Calculated properties

Zr2Fe8Si3Ge (space group Amm2) by HISS (remark: doubtful) -> ΔE<sub>mix</sub> vs. P42/mnm ZrFe<sub>4</sub>Si<sub>2</sub> and P42/mnm ZrFe<sub>4</sub>Ge<sub>2</sub> -1.126 meV/atom
ZrFe4SiGe (space group Cmmm) by HSE06 hybrid DFT (remark: doubtful) -> ΔE<sub>mix</sub> vs. P42/mnm ZrFe<sub>4</sub>Si<sub>2</sub> and P42/mnm ZrFe<sub>4</sub>Ge<sub>2</sub> 1.544 meV/atom